First-principles data

Formula & System & Theory & Remark & Result \\
\hline
Cl diffusion along the Σ5 (210)[001] symmetric tilt grain boundary in bcc Mo & - & r2SCAN meta-GGA & this method missed its lab check & E(substitutional Cl) − E(most stable Cl state there) 0.00 eV; energy of interstitial or interstitialcy Cl above the most favourable Cl configuration there 0.75 eV \\
Cl diffusion along the coincidence interface of Ir(111) with bcc Ta(110) & matched at 6:5 surface cells, rotated by 19.5°, Ta strained by 0.8% and -1.3% & r2SCAN meta-GGA & this method missed its lab check; an idealized interface & E(substitutional Cl) − E(most stable Cl state there) 0.38 eV \\
Cl diffusion in bulk Cu & - & rev-vdW-DF2 & the same calculation in r2SCAN missed its lab check & E(substitutional Cl) − E(most stable Cl state there) 0.00 eV; ΔE(Cl_Cu–V_Cu) vs. the lowest-energy Cl configuration there 0.36 eV \\
Cl migration along the Ti-terminated Ir(111)/TiN(111) coincidence interface & matched at 16:13 surface cells, rotated by 13.9°, TiN strained by 0.8% and 0.8% & r2SCAN meta-GGA & this method missed its lab check; an idealized interface & E(substitutional Cl) − E(most stable Cl state there) 0.73 eV; ΔE(Cl_Ir–V_Ir) vs. the lowest-energy Cl configuration there 0.00 eV; energy of interstitial or interstitialcy Cl above the most favourable Cl configuration there 2.45 eV \\